Compound & Case & Functional & Remark & Standard deviation of the full EPR spectrum due to In, Ga and H hyperfine splittings [mT] & Standard deviation σ of the entire In, Ga and H hyperfine pattern in ESR after removing the nucleus with the largest contribution [mT] & Participation ratio (PR) of the spin density as a fraction of a roughly 170-atom cell \\
\hline
amorphous InGaZnO4 (cooled at 3 K/ps) & O vacancy (charge +1; the missing O was bonded to 2 Ga and 1 Zn; nearest metals Ga at 1.6 Å, Zn at 1.7 Å, Ga at 2.1 Å, Zn at 3.6 Å and Zn at 3.6 Å) & LAK on r²SCAN geometries & not checked against measurements; a learned potential made the glass; this form is never the stable one in HSE06 & 59.1 & 6.4 & 0.047 \\